amorphous SiO2 with a surface OH density of 4.1 nm⁻², band of the Hf-N stretch of N bonded to two C and Hf (mixed with the rock of CH3 bonded to N; symmetric N-C stretch of CH3 bonded to N; one mode per cell) at the reacting site before the step O-H* + (O)2Hf(C5H5)(NMe2)* → (O)3Hf(C5H5)* + HNMe2 (earlier: HfCp(NMe2)3 binds at O-H and loses NMe2 as HNMe2, then the grafted group loses NMe2 as HNMe2 to another O-H), computational cell 1.5 nm² in area; DFT (PBEsol) (remark: not checked against measurements; one small patch, and a learned potential made the glass; rough, from few k-points); IR band intensity per simulation cell (sum over both field directions parallel to the surface) 43 km/mol